First-principles data

- interstitial H atom beneath the Mo(110) surface, H coverage 10.7 atoms/nm² (6 per cell), most weakly bound atom at its most stable subsurface site within 2.15 Å of the surface, the rest staying adsorbed: r2SCAN+rVV10 on rescaled rev-vdW-DF2 geometries (remark: the same calculation in rev-vdW-DF2 missed its lab check on pure metals) energy relative to H on the surface 1.11 eV